r2SCAN run on Al2S2Te (I41md) finished: E_f = -1.04 eV atom⁻¹
rev-vdW-DF2 run on CrO2 (R3m) finished: E_f = -1.92 eV atom⁻¹ [experiment: CrO2 (TiO2 type): formation enthalpy -598 kJ/mol]